rhombohedral Ga2CuPt4La(11-20) slab in #166, 10.6 Å film; DFT (r2SCAN); surface energy σ 1.34 J/m^2
SrPdP in P-6m2, (11-20) surface, 6.1 Å film; SevenNet-0 (machine-learned potential); surface energy σ 0.79 J/m^2
tetragonal In2CuAsTe2(100) slab in #119, 4.4 Å film; hybrid DFT (HSE06) (remark: doubtful: it includes the strain energy of another functional's geometry); surface energy σ 0.32 J/m^2
orthorhombic ordered Rb0.6Li0.4I(010) slab in #71, 9.1 Å film; hybrid DFT (HSE06) (remark: doubtful: the cells may differ in a second way, such as a distortion that only some of them made, so their differences needn't come from the stated change); surface energy σ 0.09 J/m^2
tetragonal HgPdCs2Cl6(100) slab in #139, 7.4 Å film; DFT (r2SCAN); surface energy σ 0.19 J/m^2
hexagonal ordered Sc2In0.5Al0.5(11-20) slab in #187, 9.8 Å film; hybrid DFT (HSE06) (remark: doubtful: it includes the strain energy of another functional's geometry); surface energy σ 1.23 J/m^2
tetragonal Al3Co2Ti(110) slab in #123, 9.9 Å film; DFT-LDA (remark: doubtful: it includes the strain energy of another functional's geometry); surface energy σ 2.36 J/m^2
cubic calcium fluorotitanate (CaTiF6) in #225, (001) surface plane, 12.3 Å film; hybrid DFT (HSE06); surface energy σ 0.31 J/m^2
orthorhombic Rh2SrB2(010) slab in #70, 9.3 Å film; r²SCAN+D3(BJ)-ATM; surface energy σ 1.80 J/m^2
IrNi3 in P4/mmm, (110) surface, 9.2 Å film; PET-OMat-S (machine-learned potential); surface energy σ 2.41 J/m^2
Mg3Y2Au4 in P-3m1, (0001) surface, 9.5 Å film; optB88-vdW (remark: doubtful: it includes the strain energy of another functional's geometry); surface energy σ 0.87 J/m^2
tetragonal ZrSc3(110) slab in #123, 6.8 Å film; DFT (r2SCAN); surface energy σ 1.31 J/m^2
trigonal NiSn2F6(10-10) slab in #147, 15.2 Å film; DFT (PBEsol); surface energy σ 0.18 J/m^2
monoclinic ordered Tl2S0.5Se0.5(010) slab in #12, 4.4 Å film; DFT (r2SCAN); surface energy σ 0.24 J/m^2
orthorhombic MoTiGe4(110) slab in #22, 6.4 Å film; PET-MAD-S 1.6 (machine-learned potential); surface energy σ 1.40 J/m^2
orthorhombic ZnCu6Pt5(001) slab in #71, 17.1 Å film; r²SCAN+D3(BJ)+SOC (remark: doubtful: it includes the strain energy of another functional's geometry); surface energy σ 2.46 J/m^2
tetragonal Mo5Nb4Ti(101) slab in #123, 12.5 Å film; DFT (PBEsol); surface energy σ 3.14 J/m^2
orthorhombic Co2Fe3Mn(100) slab in #65, 7.9 Å film; hybrid DFT (HSE06) (remark: doubtful: it includes the strain energy of another functional's geometry); surface energy σ 1.94 J/m^2
rock-salt lead monotelluride(110) slab, 11.4 Å film; r²SCAN+rVV10 (remark: doubtful: it includes the strain energy of another functional's geometry); surface energy σ 0.53 J/m^2
monoclinic Al2Ga2Mn3(100) slab in #12, 12.1 Å film; DFT-LDA (remark: doubtful: it includes the strain energy of another functional's geometry); surface energy σ 1.92 J/m^2
trigonal ordered Al0.5Ga0.5N(11-20) slab in #156, 6.3 Å film; rSCAN (remark: doubtful: it includes the strain energy of another functional's geometry); surface energy σ 2.19 J/m^2
cubic PdIrHfSc(110) slab in #216, 11.5 Å film; hybrid DFT (HSE06) (remark: doubtful: it includes the strain energy of another functional's geometry); surface energy σ 1.48 J/m^2
monoclinic AlSc4YN6(100) slab in #12, 9.5 Å film; r²SCAN+D3(BJ) (remark: doubtful: the cell's symmetry or starting geometry may have kept it from a lower structure); surface energy σ 3.11 J/m^2
orthorhombic MoTaHf2Si2(100) slab in #31, 7.0 Å film; r²SCAN+SOC (remark: doubtful: it includes the strain energy of another functional's geometry); surface energy σ 2.84 J/m^2
Mn3Fe in I4/mmm, (100) surface, 3.5 Å film; PET-OMat-S (machine-learned potential); surface energy σ 2.62 J/m^2
LaIr2Al2 in P4/nmm, (100) surface, 10.7 Å film; DFT (r2SCAN); surface energy σ 1.65 J/m^2
tetragonal zinc monoxide (ZnO) in #108, (110) surface plane, 13.5 Å film; hybrid DFT (HSE06); surface energy σ 1.00 J/m^2
rhombohedral Cr6W7(10-11) slab in #166, 4.1 Å film; DFT (PBEsol); surface energy σ 3.68 J/m^2
tetragonal Al3V4(100) slab in #139, 6.2 Å film; HISS (remark: doubtful: it includes the strain energy of another functional's geometry); surface energy σ 2.48 J/m^2
monoclinic Al3BNP3(010) slab in #8, 5.2 Å film; PET-OMAD-S+D3(BJ) (machine-learned potential); surface energy σ 1.17 J/m^2
Ni2Si in Fm-3m, (111) surface, 6.1 Å film; MACE-MPA-0 (machine-learned potential); surface energy σ 1.40 J/m^2
orthorhombic ordered CdS0.4Te0.6(100) slab in #44, 6.6 Å film; GAM (remark: doubtful: it includes the strain energy of another functional's geometry); surface energy σ 0.24 J/m^2